Computed values

Compound & Symmetry & System & Functional & Remark & Result \\
\hline
Fe$_4$LaP$_{12}$ & Im$\bar{3}$ & neutral Fe vacancy (VFe), pure-element reservoirs, 34-atom supercell & LDA & doubtful: it includes the strain energy of another functional's geometry & formation energy E$_f$ 4.20 eV \\
MoSSe & P$\bar{6}$m2 & As at the Se position (AsSe), sublattice concentration 1/8 & LDA & doubtful: it includes the strain energy of another functional's geometry & energy of substitution 1.58 eV \\
post-perovskite calcium iridate & - & - & HSE06+D3(BJ) & doubtful & largest on-site spin moment 0.481 Bohr magnetons \\
Al$_3$Pt$_2$ & P$\bar{3}$m1 & neutral Al vacancy (VAl) (11-fold site), biaxial ε$_∥$ = -0.8% on (0001), 30 atoms/cell & r²SCAN & - & D(E) averaged from about 0.4 eV below to about 0.4 eV above E$_F$ 0.242 states/eV per atom \\
MoPAs & Cmc21 & (010) surface, 17.3 Å film & GGA-PBEsol & - & vacuum work function 4.80 eV \\
ZnHgSTe & P3m1 & - & GGA-PBEsol & - & a-axis lattice constant 4.220 Å; lattice parameter c 6.885 Å; theoretical density 6.654 g cm⁻³; ⟨d$_{NN}$⟩ 2.453 Å; average distance between Zn and its 4 nearest neighbours 2.532 Å; average distance between Hg and its 4 nearest neighbours 2.635 Å \\
Ga5P3As2 & Cm & neutral As vacancy (site 2 of 2), 30-atom cell, from the pure elements & PBEsol+D3(BJ) & doubtful: it includes the strain energy of another functional's geometry & formation energy E$_f$ 2.87 eV \\
SnSi2O6 & C2 & - & rigid-ion Morse (force field) & - & V/N 14.8 Å³ per atom \\
ordered Mg$_{0.25}$Zn$_{0.75}$O & Cm & Al at the Zn position (AlZn) (site 2 of 3), sublattice concentration 1/12 & GGA-PBE & - & a-axis lattice constant 11.96 Å; lattice parameter b 3.289 Å; lattice parameter c 5.673 Å; doped-site bond distance d$_{avg}$, averaged over the 4 nearest neighbours 1.820 Å; per-atom volume change ΔV/V$_0$ -0.056 % \\
ordered In$_{0.2}$Ga$_{0.4}$Al$_{0.4}$As & Cm & (0 1 0)-oriented surface, t$_{film}$ = 4.1 Å & HSE06@PBE & - & calculated bandgap energy 2.40 eV \\
magnesium monoxide & - & (110) thin film, thickness ≈ 10 Å & HSE & - & calculated min. direct gap 3.430 eV \\
Hg6Se5Te & P3m1 & neutral Hg vacancy (site 3 of 6), 36-atom cell, from the pure elements & MACE-MPA-0 (machine-learned potential) & - & formation energy E$_f$ 1.18 eV \\